{"formula": "F/Si(100) at a coverage of 3.4 nm⁻² (substrate initially bare with p(2×2) buckled dimers)", "case": "recoil ejection of F from the surface, primary knock-on atom F in the topmost position, 1 F–Si bond to the slab, directed along the normal toward vacuum, 1.18 nm² cell, 0 K", "xc": "RPBE on r²SCAN geometries", "remark": "the same calculation in r2SCAN missed its lab check on differences between elements' cohesive energies", "rigid dissociation energy for loss of neutral F (no atoms relaxed) [eV]": 5.52}